Simulation summary

With GGA-PBEsol, we obtain for Zr2VNi3 [R-3m] a ΔE_f of -0.35 eV atom⁻¹.

Calculations on tetragonal Hf3FeRh2 [P4/mmm] (-1.2% biaxial strain in the (001) plane) with AM05 (remark: doubtful) yield a magnetic moment of 0.12 μB per atom.

Calculations on monoclinic Rb2AgTlF6 [C2/m] (+2% uniaxial strain along [100], other dimensions held) with r²SCAN (remark: doubtful) yield a hole conductivity effective mass (directional harmonic mean) of 1.830 m0.

Calculations on orthorhombic AlNb3 [Immm] with PBEsol+DMFT yield a largest long-lived d-shell local moment in the paramagnetic state of 0.138 Bohr magnetons, a largest instantaneous d-shell magnetic moment of 1.737 Bohr magnetons and a quasiparticle mass enhancement 1/Z of 1.113.

Calculations on monoclinic Ir5NiGe4 [Pm] (on the lattice of Co5NiGe4) with GGA-PBEsol yield a density of states N(E) averaged over approximately E_F ± 0.2 eV of 0.619 states/eV per atom.

Calculations on Mg2AlTaO6 [R3] with MACE-MPA-0 (machine-learned potential) yield a softest optical mode frequency at q = 0 (negative if unstable) of 190.8 cm^-1.

With r²SCAN, we obtain for monoclinic Cu2InAlO4 [P2/m] a computed direct gap E_g,dir of 1.512 eV.

With SevenNet-0 (machine-learned potential), we obtain for tetragonal Sc2OsAg [P4/mmm] a softest optical mode frequency at q = 0 (negative if unstable) of 58.89 cm^-1.

With optB88-vdW+SOC, we obtain for trigonal K2RuF6 [P-3m1] a magnetic moment of 0.22 μB per atom.

With HSE, we obtain for rhombohedral ZnHg3S4 [R3m] a computed bandgap of 0.82 eV.

With M06-2X, we obtain for RbCrTeO6 [P312] (at 15 GPa) a computed bandgap of 5.34 eV.

Calculations on rhombohedral Bi6WO12 [R-3] with LAK yield a computed bandgap of 2.87 eV.